adsorbed Cu monomer on the clean (0001) surface of beta-Si₃N₄ by r2SCAN+rVV10 (remark: this method missed its lab check on metal adatoms; the surface is metastable, as it has a lower form) => E_ads (vs. isolated atom, negative = bound) -3.677 eV
polar dissociation of an isolated CClBrI molecule to CClI⁺ and Br⁻ by electron impact by PBE0-D3(BJ)//ωB97X-D3(BJ) (remark: not checked against measurements) => thermochemical reaction threshold ΔE(0 K) 7.73 eV
gas-phase reaction Si(CH3)3(N(CH3)2) + SiF(OH)(OSiH3)2 → Si(CH3)3(OSiF(OSiH3)2) + HN(CH3)2, second reactant: a molecular model of a silanol beside a fluoride; surface modeled: silica by ωB97X-D3(BJ) => Δ‡S at 298 K and 1 bar (singlet PES, referenced to separated reactants) -231.7 J/(mol K), zero-point energy of the singlet transition state relative to the separated reactants 15.1 kJ/mol
4H-silicon carbide, Na interstitial defect, 4H polytype, charge +1, no free-carrier scattering, averaged over directions by r2SCAN + T-matrix and Boltzmann transport (remark: this method missed its lab check on dopants that give free carriers; the defect's scattering is probably a little low) => critical defect concentration for a 10% drop in κL at 300 K 1.6e+19 cm⁻³, critical defect concentration for a 50% drop in κL at 300 K 3.3e+20 cm⁻³